According to HSE, a tantalum interstitial in 2H-AlN has a distance between Ta and its nearest neighbor N in the -2 charge state of 2.04 Å.

At the HSE06 on r²SCAN+rVV10 geometries level, a free-standing HfO2 slab (parent phase: polar orthorhombic Pca21, orientation: (101), cation layers: 5) (polar axis along c, clean surfaces) (remark: not checked against measurements; it may have no barrier to the lower form; only metastable; the k-mesh can miss a band edge) shows an electron affinity of the positive polar surface of 1.43 eV and a depth of the conduction band minimum below the vacuum level of the negative polar face of 3.16 eV.

According to PBE0-D3(BJ)//ωB97X-D3(BJ), the reactant complex of the gas-phase reaction Si(CH3)2(N(CH3)2)2 + Si(OH)3(Si(OH)3) → Si(CH3)2(N(CH3)2)(Si(OH)3) + Si(OH)3(N(CH3)2) (singlet; second reactant: a molecular model of an oxygen vacancy, which is an Si-Si bond; surface modeled: silica) (remark: not checked against measurements) has an enthalpy relative to the separated reactants at 298 K of -51.5 kJ mol⁻¹.

According to DFT-LDA, Pca2₁ HfO2 with 6.25% Sc on cation sites, compensated by vacancies on 1.56% of O sites (film constrained in plane to the (111) net of the polar phase, biaxially strained by +1%, own lowest-energy orientation, alloy modeled by one Hf30Sc2O63 SQS) (remark: not checked against measurements) has a short lattice constant of the pseudocubic cell of 4.993 Å, a pseudocubic lattice parameter b_pc, with a_pc ≤ b_pc ≤ c_pc of 5.032 Å and a long-axis lattice parameter of the pseudocubic cell of 5.193 Å.

According to HSE, potassium at the gallium position in wurtzite GaN (charge +1, spin 3/2, about Cs symmetry, nucleus: Ga with 4 N at 1.95 Å, 2.79 Å from the atom with the most spin) (remark: a state with opposed spins is lower; the ground state is unsure) has a ⁶⁹Ga quadrupolar coupling constant C_Q of -1.13 MHz, an asymmetry parameter η of 0.07, a spin density integrated over the atom's Voronoi cell of -0.003 electrons, an atomic s spin population ρ_s (PAW sphere) of -0.001 electrons and a net p-electron spin within the atom's projector augmented-wave sphere of -0.004 electrons.

At the DD-RSH-CAM level, molybdenum at the gallium position in luzonite-type Ga3AlAs4 (ordered alloy) shows a q_max (stable charge states) of 1 e and a lowest stable charge state of -1 e.

According to r²SCAN, Mn-for-Co substitution at the fluorite CoSi2 Σ3 (112)[1-10] STGB (solute on the Co site 3.2 Å away from the interface plane, boundary area of 1.04 nm² per solute atom) (remark: not checked against measurements) has a segregation energy from substitutional solution in the CoSi2 bulk (negative when the solute is bound) of 0.03 eV.

According to binary-encounter-Bethe (BEB) theory on G0W0 levels//ωB97X-D3(BJ), gaseous BCl2(NH2) (name: aminodichloroborane) (remark: not checked against measurements) has a total EI cross section (12 eV) of 0.111 Å², a total EI cross section (15 eV) of 1.39 Å², a total EI cross section (20 eV) of 3.94 Å², a total EI cross section (30 eV) of 7.56 Å², a total EI cross section (50 eV) of 10.5 Å² and a total EI cross section (70 eV) of 11.1 Å².

At the PBEsol + Kubo-Greenwood level, palladium atoms randomly occupying aluminum lattice sites in Al in #225 (2.9 defects per 100 lattice sites, static lattice, directionally averaged) shows a residual electrical resistivity of 5.3 μΩ·cm and a residual electrical resistivity normalized by defect concentration of 1.8 μΩ cm per % of sites.

According to HSE, the beryllium–vacancy pair in C in #227 (total spin moment of 2 μB in the -2 charge state and 1 μB in the -3 charge state) (remark: an unsure charge correction; such energies were too low in their lab check) has a vertical emission energy for radiative electron capture at charge state -2 of 0.23 eV, an E_opt (vertical), electron photoionization to the conduction band from charge -3 of 0.52 eV, a photon energy of vertical emission on hole capture at charge -3, if radiative of 4.77 eV and a vertical valence-band-to-defect transition energy, initial charge -2 of 5.06 eV.

According to r²SCAN+rVV10, the reaction O-Mn(C5H5)* + H2S → O-Mn(SH)* + CpH (co-reactant's ligand exchange; following O-H* + MnCp2 → O-Mn(C5H5)* + CpH; the grafted Mn is bonded to one O and one OH of the surface) on hydroxylated α-cristobalite SiO2(101) with 4.9 single silanols per nm² (surface cell area 1.63 nm²) (remark: this method missed its lab check on barriers; the reference surface isn't in its lowest form; the reference surface relaxed to a lower form) has a forward reaction barrier from the adsorbed state of 0.37 eV, an apparent activation energy (TS relative to the separated reactants) of -0.15 eV, a reverse barrier from the adsorbed products of 0.77 eV and an overall energy barrier including desorption (largest rise from any state to a later one) of 0.82 eV.

According to r²SCAN, K interstitial in a-MoN (optimized from starting points in the largest free-volume pockets, avg. over sites) (remark: a learned potential made the glass) has a Bader charge of K at the saddle point of the lowest-barrier hop of 0.69 e, an atoms-in-molecules (AIM) volume of K at the saddle of the easiest diffusion jump of 14.5 Å^3, a magnetic moment of K at the saddle point of the jump with the lowest migration barrier of 0 μ_B and a nearest-neighbor distance of K at the saddle point of the lowest-barrier hop of 2.35 Å.

At the r²SCAN+rVV10 level, one N2 molecule in amorphous ZrSiO4 (at one cell's lowest site, centred 2.25 Å from the nearest atom of the undisturbed glass, closest contact N to O 2.49 Å, at rest) (remark: a learned potential made the glass) shows a QTAIM charge of the molecule of -0.06 e, a molecular bond length of 1.110 Å, a largest single-atom displacement of the glass network of 0.26 Å and a strain energy E_strain of the host glass of 0.23 eV.

According to optB88-vdW//rev-vdW-DF2, the reaction CH3CH(CH3)OH* → CH3CH(CH3)O* + H* on Mo(110) precovered with 1.7 PhEt per nm² (1.75 nm² cell, PhEt: ethylbenzene) (remark: the same calculation in rev-vdW-DF2 missed its lab check on clean surfaces' barriers; the search may have missed a lower arrangement of the layer) has a forward activation barrier from the adsorbed reactant of 0.29 eV.

At the r²SCAN level, H_i in a-In-Y-O (In:Y = 5:1) (charge state -1, H forms a hydroxyl on an O with two In neighbours (2.24, 2.27 Å) and one Y (2.39 Å), nearest other O 1.9 Å from H) (remark: a learned potential made the glass; this method's wavenumbers just missed their lab check) shows a harmonic O-H stretching frequency of 3534 1/cm, a bond length d(O-H) of 0.973 Å and a Q_B(H) of 0.58 e.

According to r²SCAN, an O atom (bonded to 1 In and 2 Ga; 3.77 Å from the defect) at an O vacancy holding two H (charge 0; as two H on metals; the missing O was bonded to 2 Ga and 1 Zn; nearest metals Zn at 1.7 Å, Ga at 1.9 Å, Ga at 2.1 Å, Ga at 3.1 Å and Zn at 3.3 Å) in amorphous indium gallium zinc oxide with an atomic ratio of In:Ga:Zn = 1:2:1 (remark: such values missed their lab check; a learned potential made the glass) has an electric quadrupole coupling constant C_Q of the O-17 nucleus of 5.17 MHz and an electric field gradient asymmetry parameter of 0.82.

According to HSE06 (relaxed in HSE06) + transition-state theory with r²SCAN prefactors, a V_O+2H complex in a-InGaZnO (In:Ga:Zn = 2:1:1) (avg. over sites) (remark: a learned potential made the glass; not checked against measurements; a larger cell would probably lower r2SCAN's barrier at some sites) has a log10 hop frequency per second over the lowest barrier taking two H bonded to metals to H2, charge 0, 100 °C of -4.6 and a log10 hop frequency per second over the lowest barrier taking two H bonded to metals to H2, charge 0, 250 °C of 0.7.

At the r²SCAN+rVV10 level, one Au adatom on Si(111):F (one F on each surface Si) (remark: this method missed its lab check on metal adatoms; an idealized termination; one such structure, met by chance) shows a ΔE_ads relative to the free atom, after incorporation into or rearrangement of the surface of -1.396 eV.

According to LC-ωPBE-D3(BJ)/SMD//B3LYP-D4, Si(OH)3-OH(aq) hydrolysis via Si–O scission (no explicit water beyond the model, etchant concentration 1 mol·L⁻¹, secondary associative path (not the lowest found)) (remark: this method missed its lab check) has a Gibbs free energy barrier at 25 °C (largest rise from the reactants or any preceding minimum) of 140.2 kJ mol⁻¹.

According to RPBE on r²SCAN geometries, gold at the niobium position in Nb2N in #162 (chemical potentials bounded by the elemental phases or spontaneous vacancy formation, competing compounds not considered) (remark: not checked against measurements) has a heat of solution of bulk gold at the Nb-rich limit of 3.09 eV and a heat of solution of bulk gold at the N-rich limit of 1.88 eV.

At the r²SCAN+rVV10 level, the reaction O-H* + Ta(OEt)5 → O-Ta(OEt)4* + EtOH (first ligand exchange) on hydroxylated α-Al2O3(0001), with 15.3 bridging OH per nm² (1.37 nm² cell) (remark: crowded by its periodic images; charges from the smooth valence density) shows an atoms-in-molecules (Bader) charge on the reacting tantalum in the activated complex of 2.98 e.

At the rev-vdW-DF2 level, the reaction SiHCl3* → SiHCl2* + Cl* on Rh(100) (remark: it probably has a faster way to split; further bonds break past the saddle) shows a Cl–Si distance in the transition state, breaking bond of 2.09 Å, a rigid-slab imaginary frequency at the first-order saddle point, given as a positive number of 117 1/cm, a Bader charge on the adsorbate in the transition state (net) of -0.01 e and a zero-point energy correction to the forward activation energy of -0.01 eV.

According to rev-vdW-DF2, Hf(CH3OH)(MeCp)2(NH) adsorbed on Hf/N-terminated HfN(100) (remark: a pose with a barely broken bond is lower; some starts fell apart, so it may be short-lived) has a shortest Hf-N distance (adsorbate Hf, surface N) of 2.36 Å, a shortest bond from adsorbate Hf to surface Hf of 3.16 Å, a shortest C-Hf distance (adsorbate C, surface Hf) of 2.38 Å, a shortest H-Hf distance (adsorbate H, surface Hf) of 2.33 Å, a shortest O-Hf distance (adsorbate O, surface Hf) of 2.27 Å and a shortest N-Hf distance (adsorbate N, surface Hf) of 2.05 Å.

At the RPBE//r²SCAN+rVV10 level, the reaction HF(g) → HF(surface, split or whole) on hydroxylated monoclinic ZrO2(001) with 7.5 μ-OH per nm², after adsorbing 5.6 HF/nm² (surface unit cell of 1.07 nm²) (remark: not checked against measurements; a lower structure may exist; a rebuilt layer, which a real surface needn't reach) shows an average reaction energy from zero to this coverage of -0.76 eV and a mean energy of reaction for raising the coverage from 3.7 per nm² to this value of -0.68 eV.